According to DFT (PBEsol), the lithium hafnium selenide LiHfSe<sub>2</sub> [P-3m1] has a volume of 19 Å³ per atom.

At the PET-OMat-S (machine-learned potential) level, LuSc<sub>4</sub> intermetallic [I4/mmm] shows a bulk modulus of 47 GPa.

At the hybrid DFT (HSE06) level, CsTl2NbSe4 [I-42m] (on the lattice of RbTl2NbSe4) shows a calculated band gap of 2.7 eV.

At the PET-OMat-S (machine-learned potential) level, alpha-calcium difluoride (uniaxial [110] strain of +0.75%) shows a mean lattice thermal conductivity at 300 K of 6.892 W/(m K) and a mean lattice thermal conductivity at 300 K with a single isotope of each element of 6.915 W/(m K). Measurements on unstrained CaF2 (Fm-3m) find a thermal conductivity of 10 W/(m K) (300 K).

At the SevenNet-0 (machine-learned potential) level, Bi<sub>2</sub>GaO<sub>4</sub>F [C2/m] shows a formation energy of -1.6 eV per atom.

According to PET-OMat-S (machine-learned potential), MoNi5 [P-62m] has a volume of 11 Å³ per atom.

According to DFT (r2SCAN), La<sub>2</sub>Pd<sub>3</sub>NiAl<sub>2</sub> intermetallic [P3m1] has a lattice constant a of 4.354 Å, a lattice constant c of 9.892 Å, a density of 7.255 g/cm³ and a mean distance to the nearest neighbour of 2.667 Å.

According to optB88-vdW, the zirconium titanium sulfide ZrTi<sub>3</sub>S<sub>8</sub> [R-3m] (pressure: 6 GPa) (remark: without LO-TO splitting) has a highest zone-center phonon of 397 cm⁻¹.